CH4N2Se (P4/nmm); HSE06+D3; calculated lowest direct bandgap 4.784 eV; directional harmonic mean hole mass ⟨1/mh*⟩⁻¹ 1.656 m_0
Hg2Zn6SeSTe6 (Cm); HSE; calculated lowest direct bandgap 1.016 eV